Simulation summary

compound	space group	system	theory	remark	result
In3Sc4N7	No. 166	ordered R-3m structure with 14% unlike-atom pairs	PW91	-	calculated minimum vertical band gap 1.000 eV
Sc3YO6	No. 146	uniaxial [0001] strain of +2.4%	LAK	-	calculated band gap Eg 5.0 eV
Ga2PbCeO6	No. 155	uniaxial [0001] strain of -1.5%	PBE	doubtful: the differences between the cells may be largely numerical noise or rounding	mh* (harmonic average over directions) 1.892 mₑ
ordered AlAs0.5Sb0.5	No. 160	uniaxial [11-20] strain of -1%	optB88-vdW	-	cell volume per atom 27 Å³/atom
MoTeO4	No. 65	-	TPSS	doubtful: it includes the strain energy of another functional's geometry	formation energy -1.2 eV per atom
AuSn8Sb	C222	at 4 GPa	r2SCAN	-	lattice parameter a 6.368 Å; lattice parameter b 12.17 Å; unit-cell parameter c 6.657 Å; density ρ 8.169 g/cm^3; nearest-neighbor distance averaged over all atoms 2.889 Å; distance from antimony to the closest atom in its first coordination shell 3.070 Å
InScLa2O6	No. 14	+2.25% shear deformation between [010] and [001]	PBE	doubtful	mh* (harmonic average over directions) 1.587 mₑ
lanthanum aluminum germanide (LaAlGe)	No. 187	at the lattice parameters of LaGaGe	PBEsol+SOC	doubtful	density of states within about 0.2 eV of the Fermi energy 0.215 states/eV per atom
NaAg2NiF6	P1	-	r2SCAN	-	calculated band gap on the k-point mesh, which may exceed the true gap (0 if below 0.1 eV) 0.00 eV
HgCd2Te3	No. 21	biaxially strained by +3% in the (001) plane	PBE	-	longest Te–neighbour distance in the first coordination sphere 2.903 Å; lattice strain perpendicular to the (001) planes -3.970 %
Ge2SbBiTe5	P3m1	-	rVV10	-	calculated minimum vertical band gap 0.387 eV
Ga2Al2P2AsSb	No. 8	biaxially strained by -0.5% in the (100) plane	PBEsol	-	lattice parameter a 13.36 Å; lattice parameter b 3.996 Å; unit-cell parameter c 6.913 Å; density ρ 4.132 g/cm^3; nearest-neighbor distance averaged over all atoms 2.404 Å; distance from arsenic to the closest atom in its first coordination shell 2.409 Å
CdLiN	No. 14	-	PBEsol	-	bulk modulus K 71 GPa
IrRu	No. 123	at the lattice parameters of NbIr	LDA	-	density of states within about 0.2 eV of the Fermi energy 1.141 states/eV per atom; average band velocity magnitude at EF 5.785 10⁵ m/s
Pd9Gd2Ge3	No. 15	-	PBE+U	-	formation energy -0.7 eV per atom
NiFe5O8	No. 166	+1% biaxial strain parallel to (0001), zero out-of-plane strain	PBE	not the ground state; doubtful	density of states within about 0.4 eV of the Fermi energy 1.041 states/eV per atom; E(ε) − E(0) 2.439 meV per atom
W3Zr2N5	R-3m	on the lattice of Nb3Zr2N5	PBE	-	density of states within about 0.2 eV of the Fermi energy 0.480 states/eV per atom
RuPdPtCo	No. 47	-	PBE	-	total magnetic moment per atom 0.8 μB/atom
ZrSSe	No. 24	-	PBE	-	cell volume per atom 35 Å³/atom
HfSSe	No. 10	+3% biaxial strain parallel to (100), zero out-of-plane strain	PBE+D3(BJ)	-	nearest-neighbor distance averaged over all atoms 2.604 Å; distance from selenium to the closest atom in its first coordination shell 2.684 Å; longest Se–neighbour distance in the first coordination sphere 2.687 Å
BiAu2AsO8	No. 5	-	GLLB-SC	doubtful	mh* (harmonic average over directions) 4.928 mₑ
α-quartz silicon dioxide	No. 154	biaxially strained by +2.4% in the (0001) plane	PBEsol	doubtful	mh* (harmonic average over directions) 3.479 mₑ
ordered Ge0.125Si0.875	No. 160	-	Tersoff (force field)	-	cell volume per atom 20 Å³/atom
Fe4Pt	No. 139	-	PBE	-	calculated band gap Eg 0.0 eV